Simulation summary

Crystal & Symmetry & Functional & Remark & net magnetization [μB per atom] \\
\hline
CsHgCl$_3$ & No. 127 & HSE06 & - & 0.00 \\
CsCuCl$_3$ & No. 2 & r2SCAN+rVV10 & the magnetic order is undecided & 0.07 \\
Na$_2$BeSiO$_4$ & No. 82 & r2SCANh & - & 0.00 \\
Cs$_2$YF$_5$ & No. 123 & r2SCAN & - & 0.00 \\